formula, case, method, remark, result
amorphous SiO₂ with 4.1 OH groups per square nanometer, "reaction O-H* + Si2Cl6 → O-Si(SiCl3)Cl2* + HCl (first ligand exchange; SiCl3 = trichlorosilyl), A = 1.45 nm² per surface cell", RPBE//r2SCAN+rVV10, r2SCAN+rVV10 missed its lab check on barriers; one patch of a glass that a learned potential made, activation barrier (largest rise from a minimum to a saddle) 1.06 eV; reverse barrier (largest rise from a minimum to a saddle) 1.27 eV
clean (111) surface of Al, "reaction Cl* + H* → HCl (ligand's removal by adsorbed hydrogen; following HCl → Cl* + H*), A = 1.10 nm² per surface cell", rev-vdW-DF2//r2SCAN+rVV10, not checked against measurements, activation barrier 1.16 eV; reverse barrier (from the adsorbed products) 0.20 eV
Si(100)-2×1 slab with the dangling bond of every dimer atom saturated by one H, "reaction Si-H* + BMe3 → Si-BMe2* + CH4 (ligand exchange on a hydrogen-ended surface), in-plane supercell area of 1.18 nm²", r2SCAN+rVV10, not checked against measurements, "activation barrier (from the adsorbed state) 0.98 eV; transition-state energy (relative to the separated reactants) 0.70 eV; reverse barrier (from the adsorbed products) 1.04 eV; overall barrier (largest rise from any state to a later one, desorption included) 0.98 eV"
β-Si₃N₄ (0001) slab with 6.0 surface NH₂ and 6.0 surface NH per square nanometer, "etch step (*N)SiF3 + HCl(g) + H2O(g) → *NH + H2O(g) + SiClF3(g) (HCl breaking the last Si-N back bond, with H2O as the proton's relay; once the site has reacted with 2 HF; the site also has a dative bond), surface area of 1.50 nm² per cell", rev-vdW-DF2//r2SCAN+rVV10, r2SCAN+rVV10 missed its lab check on barriers; a higher saddle may lie on the way; other bonds change too; the reference surface relaxed to a lower form; the saddle covers only a later part of the step, "activation barrier (from the adsorbed state) 1.31 eV; transition-state energy (relative to the separated reactants) -0.28 eV; overall barrier (largest rise from any state to a later one, desorption included) 1.52 eV"
"Ge(100)-(2×1), with one F on each dimer atom", "etch step (*Ge)2GeF2 + H2O(g) → (*Ge)GeF2(OH) + *GeH (H2O breaking the Ge-Ge back bond; once the site has reacted with 1 F2), 1.28 nm² cell", RPBE//r2SCAN+rVV10, r2SCAN+rVV10 missed its lab check on barriers, activation barrier (from the adsorbed state) 1.32 eV; transition-state energy (relative to the separated reactants) 1.17 eV; reverse barrier 0.58 eV
clean (110) face of InSb, "reaction Zn(C2H5)2(g) → ZnC2H5* + C2H5* (dissociative adsorption; ZnC2H5 goes to the Sb atom and C2H5 to the In atom) at two bonded surface atoms (bare In and bare Sb), A = 1.80 nm² per surface cell", HSE06-D3(BJ)//r2SCAN+rVV10, r2SCAN+rVV10 missed its lab check on barriers, activation barrier (from the adsorbed state) 0.52 eV; transition-state energy (relative to the separated reactants) -0.57 eV; reverse barrier 0.72 eV; overall barrier (largest rise from any state to a later one) 0.52 eV
otherwise clean GaP(110), "reaction H* + H* → H2(g) (recombinative desorption) at two bonded surface atoms (Ga-H and P-H), 1.25 nm² cell", HSE06-D3(BJ)//r2SCAN+rVV10, r2SCAN+rVV10 missed its lab check on barriers; a higher saddle may lie on the way, activation barrier 1.76 eV
otherwise adsorbate-free β2(2×4) GaAs(001), "reaction PH3(g) + CH3* → PH2* + CH4(g) (exchange with a surface group; the molecule's H atom bonds to the surface group's C atom, and the rest of the molecule stays on the surface) at a surface Ga atom at the trench's edge, H* on an As next to the site, 2.55 nm² cell", RPBE//r2SCAN+rVV10, not checked against measurements, activation barrier (from the adsorbed state) 1.34 eV; transition-state energy (relative to the separated reactants) 1.23 eV
otherwise unpassivated InN(101̄0) surface, "reaction CH3* → CH2* + H* (decomposition of an adsorbed fragment; the group's H moves to a surface N atom that is three or more bonds from its site, and its C atom bonds to a surface In atom that is two bonds from its site) at two bonded surface atoms (In-CH3 and N-H), A = 1.61 nm² per surface cell", RPBE//r2SCAN+rVV10, r2SCAN+rVV10 missed its lab check on barriers; its electronic state is in doubt; the path was followed in a higher electronic state, activation barrier 1.32 eV; reverse barrier 1.08 eV
"hydroxylated monoclinic HfO2(001), with 7.6 bridging OH per nm²", "reaction O-H* + SiH3(NiPr2) → O-SiH3* + HNiPr2 (first ligand exchange), 1.06 nm² cell", RPBE//r2SCAN+rVV10, r2SCAN+rVV10 missed its lab check on barriers; other bonds change too, "activation barrier (largest rise from a minimum to a saddle) 0.43 eV; transition-state energy (relative to the separated reactants) 0.93 eV; reverse barrier (from the adsorbed products) 0.77 eV; overall barrier (largest rise from any state to a later one, desorption included) 1.02 eV"
"fluorinated monoclinic ZrO2(-111), with 18.0 F per nm²", "ligand transfer F* + In(CH3)3 → CH3* + InF(CH3)2, which hands CH3 to a top Zr atom (originally bonded to 5 F and 3 O), 1.33 nm² cell", RPBE//r2SCAN+rVV10, "r2SCAN+rVV10 missed its lab check on barriers; a lower path may exist; the starting site has a lower form; the surface is metastable, as it has a lower form", activation barrier (from the adsorbed state) 0.68 eV; transition-state energy (relative to the separated reactants) 0.99 eV; reverse barrier (from the adsorbed products) 0.27 eV
H-terminated AlN(0001) apart from the reaction site, "reaction GaCl3(g) + NH2* → NH(GaCl2)* + HCl(g) (exchange with a surface group; the two bonds swap partners) at a surface Al atom, H adatoms at 0.75 per surface atom, one of them on an adjacent Al, 1.00 nm² cell", rev-vdW-DF2//r2SCAN+rVV10, not checked against measurements; a higher saddle may lie on the way; a lower path may exist; no saddle was found; the surface rearranged as it relaxed, activation barrier (from the start of the path) 2.94 eV